Calculated properties

## Si: silicon with 1 C, 1 O and 1 H added, in charge state −1, structure aa8f55
PBEsol results
E_rel (start = 0): -0.47 eV